First-principles data

When monoclinic Mg2 Ni1 O4 Zn1 in Pm, No. 6 is calculated with DFT (PBEsol) (remark: doubtful: the cell and its end members may not have kept one structure), the energy of mixing from MgZnO2 and MgNiO2 in the P3m1 structure is 62.45 meV/atom. We ran rigid-ion Morse (force field) on hexagonal Mg4 Ni3 O8 Zn1 in P$\bar{6}$m2, No. 187 (remark: doubtful: the cell and its end members may not have kept one structure) and found that its energy of mixing from MgZnO2 and MgNiO2 in the P3m1 structure is -6.623 meV/atom.